First-principles data

Q: What does r²SCAN + T-matrix give for Y on Ge's site in rutile GeO2 (P42/mnm) (charge -1) (remark: not checked against measurements; the defect's scattering is probably a little low; a charged defect's resonance can depend on the cell's size; rough, as an atom is too loosely held to be harmonic)?
A: The lowest resonance frequency of phonon scattering from scattering phase shifts, sharp and broad resonances alike is 1.1 THz.

Task: estimate the PBEsol on r²SCAN geometries result for Bi migration by the vacancy mechanism in Mo3Si (Pm-3n) (on Mo's site, paired with a vacancy of Mo) (remark: the same calculation in r2SCAN missed its lab check; an upper bound).
Answer: activation energy of diffusion at a fixed vacancy concentration 1.47 eV